Calculated properties

According to PET-OMAD-S (machine-learned potential), Mg₄SnGe (P4/mmm, tetragonal) has a Hill-averaged shear modulus G_H of 28.27 GPa, a Hill-averaged Young's modulus of 70.04 GPa, a highest Gamma-point phonon wavenumber of the calculated cell of 294.1 cm⁻¹, a Mg₂Ge–Mg₂Sn mixing energy (Fm3̄m endmembers as reference) of 14.24 meV/atom, a VRH Poisson's ratio of 0.239 and an isotropic aggregate V_P of 4.921 km s⁻¹.